{"formula": "rhombohedral CdGaAsS", "sg": "R3m", "xc": "DFT-PBEsol", "remark": "without LO-TO splitting", "highest-frequency Γ mode without LO–TO splitting [cm⁻¹]": 309}
{"formula": "cubic RbTaF3", "sg": "Pm-3m", "case": "-0.75% biaxial strain parallel to (001)", "xc": "hybrid DFT (HSE06)", "remark": "without LO-TO splitting", "highest-frequency Γ mode without LO–TO splitting [cm⁻¹]": 444}
{"formula": "Ba2CaB2Se4S2", "sg": "P-1", "xc": "DFT (r2SCAN)", "remark": "without LO-TO splitting", "highest-frequency Γ mode without LO–TO splitting [cm⁻¹]": 826}
{"formula": "rhombohedral Al2CO", "sg": "R-3m", "case": "+1.5% biaxial strain parallel to (10-10)", "xc": "DFT (r2SCAN)", "remark": "without LO-TO splitting", "highest-frequency Γ mode without LO–TO splitting [cm⁻¹]": 763}
{"formula": "rhombohedral InGaAl2N4", "sg": "R-3m", "case": "-1% uniaxial deformation along [0001]", "xc": "DFT-PBEsol", "remark": "without LO-TO splitting", "highest-frequency Γ mode without LO–TO splitting [cm⁻¹]": 724}
{"formula": "tetragonal PbB2Se4", "sg": "I422", "xc": "DFT-PBEsol", "remark": "without LO-TO splitting", "highest-frequency Γ mode without LO–TO splitting [cm⁻¹]": 697}
{"formula": "cubic MnNi7", "sg": "Fm-3m", "xc": "SevenNet-0 (machine-learned potential)", "remark": "without LO-TO splitting", "highest-frequency Γ mode without LO–TO splitting [cm⁻¹]": 316}
{"formula": "Mg9CdIn2", "sg": "P-3m1", "xc": "DFT (r2SCAN)", "remark": "without LO-TO splitting", "highest-frequency Γ mode without LO–TO splitting [cm⁻¹]": 269}